First-principles data

W₃Ca on top of a-ZrO₂; r2SCAN (remark: a learned potential made the glass); Φm,vac (separated metal slab) 2.87 eV; rigid work of separation 2.81 J m-2
MnNi₂(112) surface [I4₁/amd, no. 141]; r2SCAN; E_surf 2.3 J m-2
Cu(001) on TiO2(101) (anatase structure); r²SCAN+rVV10; metal–substrate distance 1.76 Å
Fm-3m Al(100) on Fd-3m HfMo2(100); r²SCAN+rVV10; work of interfacial separation 4.19 J m-2; shortest distance across the interface 2.60 Å; contact potential difference Φ(Al) − Φ(HfMo₂) 0.580 eV
Zn₀.₅₆₂₅Cd₀.₄₃₇₅Se/Zn₀.₈₁₂₅Cd₀.₁₂₅Mg₀.₀₆₂₅S₀.₁₂₅Se₀.₈₇₅ heterojunction on a (001) MgS substrate; HSE06 with spin–orbit coupling; conduction band offset of Zn₀.₈₁₂₅Cd₀.₁₂₅Mg₀.₀₆₂₅S₀.₁₂₅Se₀.₈₇₅ with respect to Zn₀.₅₆₂₅Cd₀.₄₃₇₅Se 0.332 eV; valence band offset of Zn₀.₅₆₂₅Cd₀.₄₃₇₅Se with respect to Zn₀.₈₁₂₅Cd₀.₁₂₅Mg₀.₀₆₂₅S₀.₁₂₅Se₀.₈₇₅ 0.177 eV; calculated band gap of Zn₀.₅₆₂₅Cd₀.₄₃₇₅Se 1.76 eV; calculated band gap of Zn₀.₈₁₂₅Cd₀.₁₂₅Mg₀.₀₆₂₅S₀.₁₂₅Se₀.₈₇₅ 2.27 eV
Hf₂Ti [P6₃/mmc, no. 194]; r2SCAN; K0 100 GPa
AlF₃(011̄2) grown on InTaO₄(010); r²SCAN+rVV10 with HSE06 band edges; valence band offset of AlF₃ with respect to InTaO₄ -2.81 eV; conduction band offset of AlF₃ with respect to InTaO₄ 2.57 eV
I41/amd HfSiO4(100) on F-43m ErNiSb(100); r²SCAN+rVV10; work of interfacial separation 1.52 J m-2; shortest distance across the interface 2.20 Å; interface dipole potential step ΔV 0.400 eV
Nb(100) on top of SrY₂O₄(001); r²SCAN+rVV10 (remark: this method failed a lab check: work of separation); work of interfacial separation 1.91 J m-2
Pnma PtGe(001) on P63/mmc V2AlC(0001); r²SCAN+rVV10; work of interfacial separation 3.71 J m-2; shortest distance across the interface 2.38 Å; contact potential difference Φ(PtGe) − Φ(V₂AlC) -0.136 eV
In(101) on top of Zr₂InN(0001), lattice match 2; r²SCAN+rVV10; work of interfacial separation 3.24 J m-2; shortest distance across the interface 3.07 Å; contact potential difference Φ(In) − Φ(Zr₂InN) -0.591 eV
Pm-3m HoHg(110) on C2/m Sc2Si2O7(110), fit 2; r²SCAN+rVV10; shortest distance across the interface 2.21 Å; interface dipole potential step ΔV 0.211 eV